Calculated properties

orthorhombic HfSi2Zr (space group Pmc21) | MS-PBEl (remark: doubtful: it includes the strain energy of another functional's geometry) | formation energy referenced to the Pnma phases of HfSi and ZrSi: 1.998 meV atom⁻¹